First-principles data

formula; system; functional; remark; isotropic part of the ⁴⁷Ti hyperfine tensor [MHz]; A_dip(⁴⁷Ti) (A∥ = A_iso + 2A_dip) [MHz]
rutile titanium(IV) oxide; Mo_{Ti} defect, charge 0, spin 1, about C2h symmetry, nucleus: Ti with 6 O at 1.93 to 1.98 Å, 3.58 Å from the atom with the most spin, mean of 2 alike; DD-PBE0 on HSE06 geometries; hardly checked against measurements for such a metal; -1.12; -0.33